Calculated properties

m-HfO2, scandium-for-hafnium substitution complexed with an indium-for-hafnium substitution (Sc_Hf–In_Hf), charge -1, spin 1/2, about C1 symmetry, nucleus: O with 1 Hf at 2.10 Å, 1 Sc at 2.10 Å, 1 In at 2.40 Å and 1 O at 2.40 Å, with the most spin by DD-PBE0 on HSE06 geometries (remark: a lower, rearranged state exists) -> isotropic ¹⁷O hyperfine coupling a -43.1 MHz, axial ¹⁷O hyperfine coupling b (A∥ = a + 2b) -107 MHz, quadrupole coupling eQVzz/h of ¹⁷O -13.2 MHz, net spin on the atom (in its Voronoi cell) 0.702 electrons
HfZrO4 (Pc), Ti on Hf's site next to Y on Zr's site, polar orthorhombic phase, Hf and Zr in alternate (001) planes, charge 0, spin 1/2, about C1 symmetry, nucleus: O with 2 Hf at 2.02 to 2.19 Å and 1 Zr at 2.16 Å, 4.96 Å from the atom with the most spin by PBEsol on HSE06 geometries (remark: a lower, rearranged state exists) -> isotropic ¹⁷O hyperfine coupling a -3.31 MHz, axial ¹⁷O hyperfine coupling b (A∥ = a + 2b) -6.29 MHz, quadrupole coupling eQVzz/h of ¹⁷O 1.51 MHz, net spin on the atom (in its Voronoi cell) 0.039 electrons